Calculations on gaseous MnCl(CO)3⁻ (doublet, anion of: tricarbonylchloromanganese) with ωB97X-D3(BJ) yield a largest carbon–manganese–chlorine bond angle of 136 deg.